| Compound | Symmetry | System | Functional | Remark | Result |
|---|---|---|---|---|---|
| vanadium on S's site in free-standing monolayer 2H-MoS2 | - | - | rev-vdW-DF2 | such values missed their lab check | (+/0) thermodynamic transition level above the valence band edge 0.20 eV; (+/0) thermodynamic transition level below the conduction band edge 1.53 eV; absolute (+1/0) transition level (vacuum level = 0) -5.96 eV; (0/-) thermodynamic transition level above the valence band edge 1.66 eV; (0/-) thermodynamic transition level below the conduction band edge 0.07 eV; absolute (0/-1) transition level (vacuum level = 0) -4.50 eV |
| fourth transition state in the aqueous cleavage of the Si-N bond of Si(NHSiH3)(NH2)2-NH2 (a cluster model of silicon nitride) by HF with H3O⁺ | - | 3 further explicit waters, etchant at 1 mol/L, its parts already together, associative path; at this point: Si-F forms | B3LYP-D4/C-PCM | - | Si–N(leaving group) distance 1.948 angstrom; imaginary-mode frequency ν$_{i}$ (magnitude) 121 cm-1; length of the forming Si–F bond 2.559 angstrom; angle between the forming bond and the leaving-group bond 90 ° |
| aqueous oxidation of the Si-B bond of SiH2(OH)-BH3⁻ (a cluster model of boron-doped silicon) by HO2⁻ | - | oxidation in a single elementary step, 1 molar etchant, 3 more waters included explicitly | PBE0-D3(BJ)/SMD//B3LYP-D4 | this method missed its lab check; the change with temperature is unreliable; continuum solvation is poor at so high a charge | log₁₀(k$_{TST}$/s⁻¹) per bond (80 °C, [etchant] = 1 M) -0.4 |
| amorphous Ga-Zn mixed oxide with a molar Ga-to-Zn ratio of 1:2 | - | O atom (neighbours Ga at 1.86 Å (which has 3 O), Zn at 2.01 Å (4 O), Zn at 2.02 Å (4 O), Zn at 2.05 Å (4 O); 3.18 Å from the defect) at an O vacancy (charge +1; the missing O was bonded to 3 Ga; nearest metals Ga at 1.6 Å, Ga at 1.9 Å, Ga at 2.4 Å, Zn at 3.5 Å and Zn at 3.7 Å) | r²SCAN | a learned potential made the glass; this form is never the stable one in HSE06 | atomic s spin population ρ$_{s}$ in the PAW sphere 0.005 electrons; α minus β p-electron population in the atom's PAW sphere 0.082 electrons |
| reaction SiH2OCH(CH2N(CH3)2)(CH3)* → dmap* + SiH2* on Ni/Si-terminated NiSi(010) (axes b < a < c) | - | dmap: 1-dimethylamino-2-propoxide | optB88-vdW//rev-vdW-DF2 | the same calculation in rev-vdW-DF2 missed its lab check | forward barrier E$_{a}$,fwd, referenced to the adsorbed reactant 0.04 eV |
| amorphous In-Zn mixed oxide with a molar In-to-Zn ratio of 1:1 | - | In atom (bonded to 5 O and 1 H; to 6 O without the defect; 1.95 Å from the defect) at an O vacancy holding one H (charge -1; as H on metal; the missing O was bonded to 3 In and 1 Zn; nearest metals In at 1.7 Å, In at 2.3 Å, In at 2.5 Å, In at 2.5 Å and Zn at 3.5 Å) | r²SCAN | such values missed their lab check, which had only other elements; a learned potential made the glass; it may ionize in a larger cell; metals trap two of the electrons, and in HSE06 such forms are almost never as stable as charge +1 | C_Q(¹¹⁵In) 111 MHz; quadrupole asymmetry parameter η 0.54 |
| N in fcc Rh (at the Σ3 (111)[1$\bar{1}$0] coherent twin STGB) | - | interstitially segregated, 5.33 solute atoms per square nanometre | r²SCAN | the solute's site lies off the boundary plane | smallest distance between an nitrogen atom and any rhodium atom 2.00 angstrom; Bader charge on the nitrogen solute -0.90 e; extra boundary-normal displacement of the grains compared with the clean boundary (positive = expansion) 0.32 angstrom |
| amorphous In-Zn mixed oxide with a molar In-to-Zn ratio of 1:3 | - | In atom (neighbours O at 2.06, 2.14, 2.22 and 2.28 Å; H at 1.77 Å; nearest metal Zn at 3.04 Å; 1.77 Å from the defect) at an O vacancy holding two H (charge 0; as two H on metals; the missing O was bonded to 3 In and 1 Zn; nearest metals In at 2.1 Å, Zn at 2.1 Å, In at 2.2 Å, In at 2.6 Å and Zn at 2.9 Å) | r²SCAN | not checked against measurements; a learned potential made the glass; with the core hole its sign may differ | initial-state chemical shift of the In 1s binding energy from its mean in the defect-free film 0.28 eV; In 1s binding energy shift in the initial-state approximation, relative to the same atom without the defect 0.11 eV |
| Ru(PF$_{3}$)$_{5}$* → Ru(PF$_{3}$)$_{4}$* + PF$_{3}$* on Ru(0001) | - | - | RPBE//rev-vdW-DF2 | this method puts whole depositions too far uphill | reaction energy relative to isolated adsorbed species, without coadsorbate interactions -1.14 eV |
| the reaction MoOI3* → MoOI2* + I* on Si-terminated tetragonal MoSi2(112) | - | - | RPBE//rev-vdW-DF2 | the saddle has no imaginary mode on a rigid slab; the barrier may be too low, as DFT didn't follow the whole path | forward barrier E$_{a}$,fwd, referenced to the adsorbed reactant 0.24 eV |
| the reaction Ti(NH2)(Cp)* → Ti(NH2)* + (Cp)* on N/Ti-terminated TiN(100) | - | - | harmonic transition-state theory on optB88-vdW//rev-vdW-DF2 | the same calculation in rev-vdW-DF2 missed its lab check on barriers | log10(k$_{1}$/s⁻¹), forward step, T = 200 °C -8.3; log10(k$_{1}$/s⁻¹), forward step, T = 300 °C -4.5; log10(k$_{1}$/s⁻¹), forward step, T = 400 °C -1.8; log10 of the site-normalized backward rate constant in s⁻¹ at unit coverages, 300 °C 11.4 |
| MoSi2-type Ti$_{2}$Pd | #139 | r²SCAN geometry | HSE06 | - | v$_{F}$ (Fermi-surface average) 5.96 ×10⁵ m/s |
| ordered Ga$_{0.125}$Al$_{0.875}$N | #8 | Na$_{\mathrm{i}}$, alloy with ordered site occupancies | HSE06 | - | d$_{min}$(Na–N), q = +1 2.10 angstrom |
| Si(111)–OH (one Si–OH bond on each surface Si) | - | surface O atom (bonded to H and Si, and to Hf of the adsorbate; 0.1 Å below the adsorbate-free surface's top heavy atom; one of 2 alike) beside the adsorbed product of the step O-H* + HfCl4 → O-HfCl3* + HCl, 0.87 nm⁻² coverage | HSE06 ΔSCF on r2SCAN+rVV10 geometries | its lab check passed, but had no case like this; an idealized termination; the product may have lower forms | O 1s BE (vs. E$_{vac}$ of the adsorbate-free surface, one-point calibration to experiment) 537.22 eV |
| isolated neutral S–Te diatomic system | - | lowest-energy electronic solution found, vs. two non-interacting atoms | scalar-relativistic CCSD(T) | not checked against measurements | two-body interaction energy at 1 Å separation 143.9 eV; two-body interaction energy at 1.1 Å separation 97.53 eV; two-body interaction energy at 1.2 Å separation 65.81 eV; two-body interaction energy at 1.3 Å separation 43.39 eV; two-body interaction energy at 1.4 Å separation 27.51 eV; two-body interaction energy at 1.5 Å separation 16.44 eV |
| clean (111) facet of Ir | - | reaction BuSH → SBu* + H* (by S-H scission; BuSH = butanethiol), 1.02 nm² periodic slab model | RPBE//r2SCAN+rVV10 | not checked against measurements | reaction energy from the separated reactants to the adsorbed products -1.03 eV |